First-principles data

Q: What does r²SCAN+rVV10 give for orthorhombic CH10AlFN2O6P2 in Cmcm?
A: The size of the Al NMR quadrupolar coupling CQ is 8.03 MHz, the highest nuclear quadrupole resonance frequency of aluminum is 2.39 MHz, the EFG Vzz (C) is -0.049 ×10²¹ V/m², the C-site field-gradient asymmetry parameter is 0.91, the EFG Vzz (P) is -2.46 ×10²¹ V/m² and the P-site field-gradient asymmetry parameter is 0.67.

Q: What does r2SCAN meta-GGA give for orthorhombic Y3Sc3IrGe2 in Amm2?
A: The formation energy is -0.86 eV/atom.